{"formula": "PdNiGe", "sg": "P4/nmm", "case": "(110)-plane biaxial strain: -0.75%", "xc": "HSE06", "lowest ω_opt(Γ) (< 0 if imaginary) [cm-1]": 105.0}
{"formula": "La2Rh4NiPdB2", "sg": "I4/mmm", "xc": "HSE06", "lowest ω_opt(Γ) (< 0 if imaginary) [cm-1]": 64.77}
{"formula": "Sr3TiAl2O9", "sg": "P-3m1", "case": "(0001)-plane biaxial strain: -1%", "xc": "PBEsol", "lowest ω_opt(Γ) (< 0 if imaginary) [cm-1]": 126.3}
{"formula": "Nb3Mo3NiAl", "sg": "Pmm2", "xc": "PBEsol", "lowest ω_opt(Γ) (< 0 if imaginary) [cm-1]": 79.28}
{"formula": "TiGaSi", "sg": "Cmcm", "case": "-1.2% biaxial strain in the (001) plane", "xc": "SevenNet-0 (machine-learned potential)", "lowest ω_opt(Γ) (< 0 if imaginary) [cm-1]": 66.83}
{"formula": "RaMgPH", "sg": "P3m1", "case": "under biaxial strain of +1% in the (0001) plane, other dimensions fixed", "xc": "HSE06", "lowest ω_opt(Γ) (< 0 if imaginary) [cm-1]": 115.1}
{"formula": "NbTa3Si2", "sg": "Fmm2", "xc": "PBEsol", "lowest ω_opt(Γ) (< 0 if imaginary) [cm-1]": 110.9, "electron-phonon coupling strength λ": 0.343, "mean free path le of conduction electrons at 300 K [nm]": 5.032}
{"formula": "In2Ga3Al2P7", "sg": "R3m", "xc": "PET-MAD-S 1.6 (machine-learned potential)", "lowest ω_opt(Γ) (< 0 if imaginary) [cm-1]": 39.20, "average κL at 300 K [W/(m K)]": 27.12, "lattice thermal conductivity perpendicular to the c axis at 300 K [W/(m K)]": 32.30, "κL,c(300 K) [W/(m K)]": 16.76, "Tr(κL)/3 at 300 K with zero isotopic mass variance [W/(m K)]": 27.59}